{"compound": "a Ga vacancy near the interface of HfO2 on GaAs(110)", "system": "3.3 Å into the GaAs from interface 2, the lower (110) face of GaAs against HfO2, at a site bonded to 4 As", "method": "r²SCAN", "remark": "one site in one model; the defect moves or rebonds away from this site; the same calculation in HSE06 missed its lab check", "transition level above valence band of GaAs (+1/-2) [eV]": 0.16}